## CuHg2GaSe3S (Cm)
vdW-DF-cx results
calculated band-gap energy: 0.0 eV

## HfCo3 (Pm-3m)
PBEsol+DMFT results
calculated band-gap energy: 0.0 eV

## WNiCuAl (F-43m)
AM05+SOC results
calculated band-gap energy: 0.0 eV

## Ra3Sr3Se2O4 (P-1)
LC-ωPBE results
calculated band-gap energy: 7.5 eV

## Zn5S4Se (R3m)
DFT-PBEsol results
calculated band-gap energy: 1.5 eV

## LaSc2RhZn2 (I4mm)
WC results
calculated band-gap energy: 0.0 eV

## β-gallium oxide (C2/m), under biaxial strain of +2.4% in the (100) plane, other dimensions fixed
DFT-r2SCAN results
calculated band-gap energy: 2.6 eV
experimental value: unstrained Ga2O3 (monoclinic, C2/m): band gap 4.9 eV

## NaZnAs (P-6m2)
vdW-DF3-opt2 results
remark: doubtful: the gap is so narrow that the bands may be crossed or inverted
calculated band-gap energy: 0.1 eV